Computed values

second intermediate in the aqueous cleavage of the Ti-O bond of Ti(OSiH3)2(OH)-OSiH3 (a cluster model of a silicate of Ti) by HF, 3 further explicit waters, etchant at 1 mol/L, a path on which the metal first binds the new group; at this point: with the bond whole and a new group other than water on the metal by B3LYP-D4/C-PCM -> Ti–O distance to the leaving group 2.224 Å, Ti–F bond distance (new bond) 1.886 Å, new bond–leaving group bond angle 80 °
Rh(C$_2$H$_4$)$_2$(acac)* on Rh(211) with 7.9 pre-adsorbed O* per nm², 1.78 nm² cell, acac: acetylacetonate by rev-vdW-DF2 (remark: the surface itself rearranges) -> nearest-neighbour C_ads–Rh_surf distance 2.19 Å, d$_{max}$(Rh-C) within the adsorbate 2.14 Å, longest C-C bond length in the adsorbate 1.50 Å, d$_{max}$(Rh-O) within the adsorbate 2.08 Å, d$_{max}$(C-O) within the adsorbate 1.27 Å
Si$_2$Cl$_6$ adsorbed on the Br-precovered Si-terminated C54-TiSi$_2$(111) surface (8.8 Br/nm²), 1.36 nm² cell by rev-vdW-DF2 (remark: the surface itself rearranges; the layer rearranges into a lower form than its reference; the search may have missed a lower arrangement of the layer; may include a further rebuilding of the surface; the layer is metastable) -> net Bader charge of the adsorbate -0.01 e, Δφ on adsorption -0.01 eV, ω$_{max}$ of the adsorbate (harmonic) 584 cm⁻¹
4H-silicon carbide, scandium–vacancy complex (ScSi–VSi), on the quasi-cubic site of Si and the quasi-cubic site of Si, net spin 1 μB at charge 0 and 2 μB at charge -1 by HSE06 (remark: the same atoms are lower as another defect; the spin is unsure; may be a broken-symmetry spin state; such values missed their lab check) -> emission FWHM at 0 K for electron capture in charge state 0 0.35 eV, emission bandwidth at 0 K for hole capture by a center of charge -1 0.41 eV
amorphous In-Ga-Zn oxide (In:Ga:Zn = 4:2:3), O atom (neighbours Ga at 1.79 Å (which has 4 O), Zn at 1.90 Å (4 O), Zn at 1.90 Å (4 O); 3.62 Å from the defect) at an O vacancy holding one H (charge -1; as H on metal; the missing O was bonded to 1 In, 1 Ga and 1 Zn; nearest metals Ga at 1.8 Å, Zn at 2.5 Å, In at 2.6 Å, Zn at 3.0 Å and In at 3.5 Å) by r2SCAN (remark: such values missed their lab check; a learned potential made the glass; it may ionize in a larger cell; metals trap two of the electrons, and in HSE06 such forms are almost never as stable as charge +1) -> C_Q(¹⁷O) 4.08 MHz, quadrupole asymmetry parameter η 0.42
rutile titanium dioxide (P4$_2$/mnm, #136), fluorine–fluorine complex (FO–FO), charge 0, spin 1, about C2 symmetry, nucleus: O with 3 Ti at 1.89 to 2.03 Å, 2.03 Å from the atom with the most spin, mean of 2 alike by HSE06 -> l = 1 component of the spin population in the atom's PAW sphere -0.008 electrons
substitutional Ti at the W site in a freestanding 2H-WS$_2$ monolayer under a tensile biaxial strain of 2% by HSE06 (remark: a charge is only barely stable) -> most stable charge state for E$_F$ at midgap -1 e, highest thermodynamically stable charge state 0.00 e, lowest thermodynamically stable charge state -2 e
amorphous Ta$_{40}$W$_{35}$Si$_{25}$ with one Ta atom replaced by Sn, mean over sites by RPBE on r2SCAN geometries (remark: not checked against measurements; a learned potential made the glass; only 2 sites gave a value) -> E$_f$ of the substitutional defect relative to bulk Sn and bulk Ta 1.92 eV
aqueous cleavage of the Si-Si bond of SiF-Si at a corner of a ten-atom cage cut from silicon and capped with H, as on a (111) face (a cluster model of silicon) by F⁻ with NH4⁺, 3 further explicit waters, etchant at 1 mol/L, its parts already together, associative path by ωB97M-V/SMD//B3LYP-D4 (remark: this method missed its lab check) -> electronic energy of the product complex relative to the isolated reactants -134.0 kJ mol⁻¹
hydroxylated monoclinic HfO2(-111), with 2.3 terminal OH, 2.3 bridging OH and 2.3 H2O per nm², recoil ejection of Hf from the surface, kick along the outward normal to the Hf atom, which has 6 Hf-O bonds to the surface and lies 2.31 Å below the highest atom, 1.31 nm² cell at 0 K, one trajectory after a recoil of 20.85 eV, the departing fragment being the kicked atoms with any ligands that hung on them, less any that have broken away by r2SCAN molecular dynamics (remark: may be off, as the trajectory didn't conserve energy well) -> greatest force pulling the departing fragment back 8.19 eV/Å, Δz at F$_{max}$ for the departing fragment 1.06 Å
h-BN (P63/mmc), Si on B's site next to a vacancy of N, at the measured lattice, charge -2, atom: B with 2 N at 1.43 to 1.48 Å and 1 Si at 1.94 Å, 1.9 Å from the defect by r2SCAN -> QTAIM atomic charge of B in the ground state 0.80 e, change in B Bader charge relative to the perfect crystal -1.42 e
amorphous In-Ga-Zn oxide (In:Ga:Zn = 2:3:1), Zn atom (bonded to 4 O at 1.90 to 2.14 Å), defect-free, quenched sample 5 by LAK on r2SCAN geometries (remark: such values missed their lab check; a learned potential made the glass) -> C_Q(⁶⁷Zn) -32.8 MHz
O diffusion along the coincidence interface of Ru(0001) with Al-terminated α-Al2O3(0001), matched at 3:1 surface cells, rotated by 30°, Al2O3 strained by -1.6% and -1.6% by RPBE (remark: the same calculation in r2SCAN missed its lab check; an idealized interface; some host atoms leave their sites in the lowest form; the cell's two interfaces act on each other across the thin layer) -> relative energy of interstitial O, referenced to the most stable O state there 0.00 eV
Ti(HN(CH3)2)(N(CH3)2)Cp(NH) adsorbed on N/Ti-terminated TiN(100) by rev-vdW-DF2 (remark: some starts fell apart, so it may be short-lived) -> nearest-neighbour Ti_ads–N_surf distance 2.03 Å, shortest adsorbate-surface Ti-Ti bond length 2.83 Å, nearest-neighbour N_ads–Ti_surf distance 2.05 Å, d$_{max}$(Ti-N) within the adsorbate 2.46 Å, d$_{max}$(C-N) within the adsorbate 1.48 Å, longest C-C bond length in the adsorbate 1.44 Å
cubic yttrium oxide, nitrogen–nitrogen complex (NO–NO), charge +2, spin 1, about C2 symmetry, nucleus: O with 4 Y at 2.22 to 2.35 Å, 3.03 Å from the atom with the most spin, mean of 2 alike by DD-PBE0 on HSE06 geometries -> isotropic hyperfine interaction with the oxygen-17 nucleus 0.71 MHz, anisotropic part b of the ¹⁷O hyperfine interaction (A∥ = a$_{iso}$ + 2b) -0.15 MHz, atomic spin population (Voronoi partitioning) -0.002 electrons
Al$_2$O$_3$/Al$_{0.25}$Ga$_{0.75}$N(0001), O atom (bonded to 3 Al at 1.78 to 2.05 Å; 2.3 Å from the defect's centre; 3.4 Å into the amorphous Al2O3 from the interface at the Ga face (0001) of Al0.25Ga0.75N) at an O vacancy (charge 0; 2.7 Å into the amorphous Al2O3 from the interface at the Ga face (0001) of Al0.25Ga0.75N) in a stack by HSE06 ΔSCF (remark: atoms' shifts narrowly missed their lab check; one small model of the interface; the glass has partly ordered; atoms move off their sites) -> E$_B$ − ⟨E$_B$⟩ for O 1s (average taken inside the amorphous Al$_2$O$_3$ without the defect) -0.50 eV